First-principles data

Calculations on Sn₂Cu₃Ag₃ (R3m) with PBE yield a density of states within about 0.2 eV of the Fermi level of 0.232 states/eV per atom. With PBEsol, we obtain for Pd2Ni5 (R-3m) (spins alternating (11-20) planes) (remark: doubtful: the average over energy may be far from the value at the Fermi level itself, and can even change the other way) a density of states within about 0.4 eV of the Fermi level of 2.006 states/eV per atom.